a regular Si-O bond near the interface of SiO2 on Si0.75Ge0.25(001) strained to Si, 0.8 Å into the amorphous SiO2 from interface 1, total charge 0, reaction: among the atoms of Si-O + HCl, a step that breaks Cl-H and forms Si-Cl and O-H
functional: HSE
remark: one path at one site in one model; a more direct path may be much lower; not checked against measurements
energy at the top of the minimum-energy path relative to the unreacted neutral site and isolated HCl: 2.10 eV

O vacancy close to the Ge(001)/GeO2 interface, 0.6 Å into the amorphous GeO2 from interface 1, total charge 0, reaction: among the atoms of Ge-Ge + HCl, a step that breaks Ge-Ge and O-H and forms Ge-Cl, Ge-O, Ge-H and Ge-O
functional: r²SCAN
remark: one path at one site in one model; a more direct path may be much lower; may include a change elsewhere in the stack; not checked against measurements
energy at the top of the minimum-energy path relative to the unreacted neutral site and isolated HCl: 1.17 eV